Calculated properties

Calculations on Si(NH3)H3I (Pmn21) with r2SCAN+D4 yield a total magnetic moment per atom of 0.00 μB/atom.
Calculations on orthorhombic Rh2InI7 (Fdd2) with r2SCAN+rVV10 yield a density of 6.23 g/cm^3, an energy relative to the most stable decomposition products of 114 meV/atom and an energy of cohesion of 2.77 eV/atom.
With G0W0 from r2SCAN, before the exciton, we obtain for triclinic K2VO6As (P1) a theoretical QP gap Eg (G₀W₀, no e–h interaction) of 5.66 eV.
With r²SCAN, we obtain for orthorhombic LiClO3 (lithium chlorate) (Pmn21) a density of 2.36 g/cm^3, an energy relative to the most stable decomposition products of 142 meV/atom and an energy of cohesion of 2.98 eV/atom. Experimentally, LiClO3 (phase not stated) has a density of 2.631 g/cm³ (293 K).